* corundum (aluminum oxide), W_Al, total magnetic moment 2 μB for q = +1 and 3 μB for q = 0: r²SCAN (remark: a lower state was found; such energies were too low in their lab check) vertical emission energy if radiative (electron capture at charge +1) 2.50 eV, vertical photoionization energy (electron release from charge 0) 4.65 eV, vertical emission energy if radiative (hole capture at charge 0) 2.50 eV, vertical photoionization energy (hole release from charge +1) 4.65 eV
* amorphous InGaZnO_x (In/Ga/Zn molar ratio 1/3/6), 10 non-hydroxyl O atoms (those within 4 Å of the defect) at interstitial H (charge +1; as a hydroxyl; nearest metals Zn at 2.5 Å, Zn at 2.5 Å, Zn at 2.6 Å, Ga at 3.1 Å and In at 3.6 Å): r²SCAN (remark: not checked against measurements; a learned potential made the glass; includes a lasting rearrangement of the glass; without the cell's charged background, about 0.2 eV higher per unit of positive charge) mean initial-state O 1s binding-energy shift (relative to the same atoms without the defect) 0.12 eV
* GeTe [R3m], polar rhombohedral structure, in compression along [10-10], other stresses relaxed: r²SCAN (remark: past the first instability in r2SCAN) transverse strain (perpendicular to the load and to [-12-10], at 24% compressive strain) 12.8 %
* GaAlAs2 (P-4m2) with a substitutional C concentration of 6.8×10²⁰/cm³ (3.12% of As lattice sites), ordered alloy, periodically repeated neutral dopants, lattice constants fixed at the undoped r2SCAN values, no SOC: TASK on r2SCAN geometries (remark: the same calculation in HSE06 missed its lab check) optical effective mass along c (undoped host with as many holes in rigid bands) 0.475 m_e, optical effective mass perpendicular to c (undoped host with as many holes in rigid bands) 0.480 m_e
* Zn on the Ti sublattice at the (131) twin in C54 TiSi2, 2.74 solute atoms per square nanometre, a-axis shortest, c-axis longest: PBEsol + Landauer transport (remark: the same calculation in r2SCAN missed its lab check on pure metals' clean boundaries; may not be converged) specific resistance added to the clean boundary's 0.49 fΩ m², specific resistance 2.41 fΩ m², mean electron reflection probability 60.0 %, Landauer conductance per area 0.2488 ×10¹⁵ S/m²
* gallium zinc oxide (amorphous, 5 Ga per 1 Zn), Ga atom (with a share of the trapped electrons; neighbours O at 1.91, 2.09, 2.18 and 2.27 Å; nearest metal Zn at 2.58 Å; 1.52 Å from the defect) at an O vacancy with one H 2.4 Å away (charge -1; as H on metal; the missing O was bonded to 2 Ga and 1 Zn; the metals nearest to the vacant site are Ga at 1.5 Å, Zn at 1.7 Å, Ga at 2.1 Å, Ga at 2.6 Å and Ga at 2.9 Å): r²SCAN (remark: such values missed their lab check; a learned potential made the glass; metals trap two of the electrons) quadrupole coupling C_Q of ⁷¹Ga -23.1 MHz, field-gradient asymmetry η 0.70
* interstitial Rh in amorphous MgAl2O4, mean of per-cell minimum-energy sites: r2SCAN+rVV10 on r2SCAN geometries (remark: not checked against measurements; a learned potential made the glass) transition level above valence band (+3/+2) 0.76 eV, transition level above valence band (+2/+1) 1.48 eV, transition level above valence band (+1/0) 2.51 eV, transition level above valence band (0/-1) 2.79 eV
* bilayer of ZrSSe (Se-Zr-S from the bottom) on PtSe2 in AbC BaC stacking, stacking listed bottom to top, anions in uppercase, layers strained to a common in-plane lattice constant: optB86b-vdW (remark: not checked against measurements) valence band maximum relative to the vacuum above -5.711 eV, conduction band minimum relative to the vacuum above -5.322 eV